DFT results

1. GaSb (110) [F-43m] on top of MnO2 (110) [P4_2/mnm]: r²SCAN+rVV10 with HSE06 band edges valence band offset (GaSb relative to MnO2) 1.41 eV, conduction band offset (GaSb relative to MnO2) 0.254 eV
2. YN (100) [Fm-3m] on top of HoN (100) [Fm-3m]: r²SCAN+rVV10 with HSE06 band edges (remark: 4f levels left out) valence band offset (YN relative to HoN) -0.0702 eV, conduction band offset (YN relative to HoN) 0.165 eV
3. Fm-3m NaCl(100) on Cc Cu2SiSe3(010), fit 2: r²SCAN+rVV10 with HSE06 band edges valence band offset (NaCl relative to Cu2SiSe3) -2.86 eV, conduction band offset (NaCl relative to Cu2SiSe3) 2.41 eV
4. NdGaO3 (110) [Pnma] on top of GaN (10-10) [P6_3mc]: r²SCAN+rVV10 with HSE06 band edges (remark: 4f levels left out) valence band offset (NdGaO3 relative to GaN) -1.47 eV, conduction band offset (NdGaO3 relative to GaN) 1.01 eV
5. KI (100) [Fm-3m] on top of HfZrO4 (001) [P-1] [baddeleyite (001)]: r²SCAN+rVV10 with HSE06 band edges valence band offset (KI relative to HfZrO4) 1.06 eV, conduction band offset (KI relative to HfZrO4) 0.401 eV
6. F-43m ZnTe(110) on Pnma GeS(001), fit 2: r²SCAN+rVV10 with HSE06 band edges valence band offset (ZnTe relative to GeS) -0.143 eV, conduction band offset (ZnTe relative to GeS) 0.202 eV
7. P-3m1 CaMg2N2(0001) on P-3m1 SrMg2N2(0001): r²SCAN+rVV10 with HSE06 band edges valence band offset (CaMg2N2 relative to SrMg2N2) 0.0727 eV, conduction band offset (CaMg2N2 relative to SrMg2N2) 0.434 eV
8. BiTaO4 (010) [Pnna] on top of LaFeO3 (110) [Pnma]: r²SCAN+rVV10 with HSE06 band edges valence band offset (BiTaO4 relative to LaFeO3) -0.103 eV, conduction band offset (BiTaO4 relative to LaFeO3) 0.452 eV